First-principles data

## cyclo[C(CH2CH3)(SiCl)CHCHCHCH](ads) → cyclo[C(CH2CH3)(Si)CHCHCHCH](ads) + Cl(ads) over Si-terminated CoSi2 (111)
harmonic transition-state theory on RPBE//rev-vdW-DF2 results
remark: the saddle has no imaginary mode on a rigid slab; a lower path, on which other bonds change too, may exist; the barrier may be too low, as DFT didn't follow the whole path
log10 of the forward rate constant in s⁻¹ at 200 °C: 2.6
log10 of the forward rate constant in s⁻¹ at 300 °C: 4.4
log10 of the forward rate constant in s⁻¹ at 400 °C: 5.6
log10 of the reverse rate constant in s⁻¹ at 300 °C, per site at unit coverages: -1.4

## pristine Mo(110), aniline adsorbed, A = 1.12 nm² per cell
r2SCAN+rVV10 results
Δμ per cell on adsorption (positive for positive end outward): 0.70 e Å
work function change ΔΦ on adsorption: -1.18 eV
ZPE correction to E_ads: -0.07 eV
entropy of adsorption in the harmonic approximation at 250 °C and 1 bar: -211 J/(mol K)

## ScRhGe (space group P-62m), r2SCAN-relaxed structure
LAK results
(ρ₀λ)_a, constant mean free path: 104 ×10⁻¹⁶ Ω m²
product of bulk resistivity and electron mean free path for current along c, with constant mean free path: 6.84 ×10⁻¹⁶ Ω m²
resistivity-mean free path product ρλ in the constant-λ approximation (from the orientationally averaged conductivity): 18.1 ×10⁻¹⁶ Ω m²

## amorphous InGaZnO4 of low density (5.24 g/cm³), Zn atom (with a share of the trapped electrons; neighbours O at 1.90, 1.93, 1.97 and 2.24 Å; nearest metal Ga at 3.19 Å; 2.46 Å from the defect) at an O vacancy (charge 0; the missing O was bonded to 2 In and 2 Zn; nearest metals In at 1.8 Å, In at 2.2 Å, Zn at 2.5 Å and Zn at 2.6 Å)
HSE06 ΔSCF on r2SCAN geometries results
remark: not checked against measurements; a learned potential made the glass
XPS chemical shift ΔEb of the Zn 2p level relative to its mean in the defect-free film: 0.31 eV

## Al(N(CH3)2)2(EtCp) adsorbed on Al-terminated RuAl(100)
rev-vdW-DF2 results
shortest aluminum-aluminum bond from adsorbate to surface: 2.42 Å
nearest surface Ru distance from adsorbate Al: 2.60 Å
nearest surface Al distance from adsorbate C: 2.10 Å
nearest surface Al distance from adsorbate N: 2.11 Å
longest carbon-carbon bond length in the adsorbate: 1.59 Å
Al-C bond length of the adsorbed species: 2.35 Å

## thermal ALD of MoSi2 on Si-terminated tetragonal MoSi2(112) from MoI4, then SiH4, then H2, doses: 10 Pa for 2 s then 100 Pa for 10 s then 100 Pa for 10 s, with 5 s purges
a mean-field microkinetic model on r2SCAN+rVV10//rev-vdW-DF2 (worse than guessing on published processes) results
remark: this model missed its lab check; growth from the precursor alone may be false; saturation is unsure, as dense layers rebuild the surface; no growth of MoSi2; that may be false, as this functional puts deposition too far uphill; not yet steady
net Mo GPC at 100 °C: 0.015 atoms/nm²
net Si GPC at 100 °C: -0.014 atoms/nm²

## the reaction Mo(CO)6* → Mo(CO)5* + CO* on Si-terminated Mo3Si(110)
rev-vdW-DF2 results
remark: this method puts whole depositions too far uphill; a bond is so stretched that an adsorbate may be little more than its pieces
reaction energy E_rxn, non-interacting separate adsorbates: -2.21 eV

## CH3O* → HCHO* + H* on Al/Co-terminated CoAl(110)
RPBE//rev-vdW-DF2 results
activation energy from the adsorbed reactant: 0.86 eV